1. Sn4AuRh2 (No. 166): DFT-r2SCAN unscreened plasma energy of free electrons 5.87 eV, least unscreened plasma energy over polarisations 4.32 eV, lowest plasmon 14.88 eV, plasmonic quality −ε1/ε2 at 633 nm 0.04, sunlight absorbed by an opaque piece 39 %, daylight through a 10 nm film 28 %
2. Sr3Pd4P4 (Pmmm): DFT-r2SCAN unscreened plasma energy of free electrons 3.10 eV, least unscreened plasma energy over polarisations 2.73 eV, lowest plasmon 14.29 eV, sunlight absorbed by an opaque piece 56 %, daylight through a 10 nm film 49 %, width of hyperbolic range 0.00 eV